Simulation summary

Compound & Symmetry & Case & Theory & Remark & Result & experiment \\
\hline
TiAlNb5Ru7 & Amm2 & - & DFT-r2SCAN & - & density of states within about 0.4 eV of the Fermi level 0.654 states/eV per atom & - \\
HfTaNbN3 & P21/m & -2.4% uniaxial strain along [100], other dimensions held & WC & - & density of states within about 0.4 eV of the Fermi level 0.299 states/eV per atom & - \\
MoReTe4 & P-3m1 & - & rev-vdW-DF2 & doubtful & density of states within about 0.4 eV of the Fermi level 0.510 states/eV per atom; spin polarisation near the Fermi level 11.22 % & - \\
HfTaTiVSi8 & No. 8 & +2% uniaxial strain along [010] & DFT-PBEsol & - & density of states within about 0.4 eV of the Fermi level 0.468 states/eV per atom; energy relative to the unstrained cell 3.475 meV/atom; uniaxial stress, positive in tension 3.752 GPa & - \\
Co3NiSi8 & No. 139 & - & DFT-PBE & - & density of states within about 0.4 eV of the Fermi level 0.262 states/eV per atom & - \\
Rh2P & Pnma & - & DFT-PBE & doubtful & density of states within about 0.4 eV of the Fermi level 0.640 states/eV per atom & - \\
NbW3S3Se5 & No. 8 & - & GFN1-xTB (tight binding) & - & density of states within about 0.4 eV of the Fermi level 0.303 states/eV per atom & - \\
AlP2N3 & No. 187 & - & DFT (LDA) & - & density of states within about 0.4 eV of the Fermi level 0.285 states/eV per atom & - \\
Fe4Ta2O9 & No. 165 & -1.5% biaxial strain in the (0001) plane & DFT-PBE & - & density of states within about 0.4 eV of the Fermi level 0.531 states/eV per atom; spin polarisation near the Fermi level -99.62 %; largest spin moment on one atom 3.596 μB; energy relative to the unstrained cell 4.167 meV/atom; mean in-plane stress, positive in tension -3.802 GPa & - \\
TaWO4 & P-421m & +3% uniaxial strain along [100] & DFT-PBE & - & density of states within about 0.4 eV of the Fermi level 0.375 states/eV per atom & - \\
ReAl6 & No. 63 & +0.8% uniaxial strain along [100] & DFT-PBE & - & density of states within about 0.4 eV of the Fermi level 0.245 states/eV per atom & - \\
CoNi4Si10 & Immm & -1% biaxial strain in the (010) plane & DFT-PBEsol & doubtful: the average over energy may be far from the value at the Fermi level itself, and can even change the other way & density of states within about 0.4 eV of the Fermi level 0.217 states/eV per atom & - \\
La2BiSb3 & Aem2 & -3% biaxial strain in the (001) plane, other dimensions held & DFT (LDA) & doubtful & density of states within about 0.4 eV of the Fermi level 0.404 states/eV per atom & - \\
MnSe2 & No. 62 & - & DFT (LDA) & - & density of states within about 0.4 eV of the Fermi level 0.618 states/eV per atom; largest spin moment on one atom 2.219 μB & MnSe2 (pyrite, Pa-3): ordered moment = 5 μB (for Mn) \\
cubic SrVO3 & No. 221 & no spin & DFT-PBE & - & density of states within about 0.4 eV of the Fermi level 0.340 states/eV per atom & - \\
CdMn2Te3 & No. 156 & +2% uniaxial strain along [0001], other dimensions held & DFT-PBE & - & density of states within about 0.4 eV of the Fermi level 0.277 states/eV per atom; largest spin moment on one atom 4.110 μB; energy relative to the unstrained cell 2.195 meV/atom; uniaxial stress, positive in tension 1.450 GPa & - \\